anatase TiO2 with 1 Ba for Ti and 2 Ta for Ti in 8 formula units, lowest arrangement found, stress-free, space group P2 / r2SCAN+rVV10 (remark: not checked against measurements) / maximum O displacement from the ideal position: 0.93 Å
wurtzite-type GaN with indium substituted on 33.3% of the cation sites, (0001)-oriented film at -1% biaxial strain, single Ga32In16N48 special quasirandom structure / LDA (remark: not checked against measurements) / vL along c at constant D: 7.32 km s⁻¹
aluminum in Fm-3m, stretched along [100] with all other stress components relaxed to a constant 4 GPa hydrostatic pressure, stress and strain in excess of their hydrostatic values / r2SCAN / volume change at 1% tensile strain: 0.4 % / volume change at 2.5% tensile strain: 1.0 % / volume change at 5% tensile strain: 2.1 % / volume change at 7.5% tensile strain: 3.4 % / volume change at 10% tensile strain: 4.8 % / volume change at 12.5% tensile strain: 6.3 %
methylated amorphous SiO2 (a model of SiOCH), with 2.8 Si-CH3 and 1.4 OH per nm², carrying the product of O-H* + Ru(PhEt)(Et-chd) → O-Ru(PhEt)(Et-chd·H)*, reaction Ru(PhEt)(Et-chd·H)* + H2 → RuH(PhEt)* + Et-chd·H2, simulation cell cross-section 1.45 nm² / optB88-vdW//r2SCAN+rVV10 (remark: not checked against measurements; one patch of a glass that a learned potential made; the slab may have a lower form) / energy of the adsorbed products relative to the separated reactants: -0.97 eV / reaction energy to the fully separated products, referenced to the separated reactants: 0.51 eV / E_des of the gaseous product: 1.48 eV
bcc Mo(110) / 4 atomic planes of hcp Ti(0001) / hcp Ru(0001) junction, bottom/middle/top, surface cell ratio 11:10:12, ε_max = 3.6%, in-plane rotation of close-packed rows between adjacent crystals 0° (lower interface), 28° (upper interface) / r2SCAN (remark: this method missed its lab check; an idealized interface) / work of adhesion (between the lower Mo and the Ti): 4.72 J/m² / adhesion energy per unit area between the Ti and the upper Ru: 5.09 J/m2
aminated monoclinic HfO2(001) with bridging NH2 at 3.8 per nm² and bridging OH at 3.8 per nm², etch step *Hf + *NH2 + HF(g) → *Hf-F + NH3(g) (HF turning NH2 into NH3), 1.06 nm^2 surface supercell / r2SCAN+rVV10 (remark: not checked against measurements; the surface is metastable, as it has a lower form) / adsorption energy of the unreacted molecule (negative = exothermic): -0.47 eV / energy of the separated products relative to the separated reactants: -0.30 eV / reaction energy from the separated reactants to the separated products, at the best site found: -1.10 eV / ΔE_rxn (separated reactants → adsorbed products, before desorption): -1.54 eV
corundum-type gallium oxide, antimony atom occupying a gallium lattice site (Sb_{Ga}), q = +2, defect density 1×10²⁰ cm⁻³, without phonon-carrier scattering, orientational average / r2SCAN + T-matrix and Boltzmann transport (remark: this method missed its lab check on dopants that give free carriers; the defect's scattering is probably a little low) / phonon thermal conductivity at 200 K: 25.2 W/m-K / phonon thermal conductivity at 400 K: 11.2 W/m-K / phonon thermal conductivity at 600 K: 7.31 W/m-K
α-arsenic telluride, magnesium interstitial (Mg_{i}) / r2SCAN+rVV10 with HSE06 band edges (remark: a lower state may be missing; the guest may have taken a host atom's site; spin-orbit coupling matters here, and is left out; this method missed its lab check) / (+2/0) level relative to the valence band maximum: 0.73 eV / (+2/0) level's depth below the conduction band minimum: 0.03 eV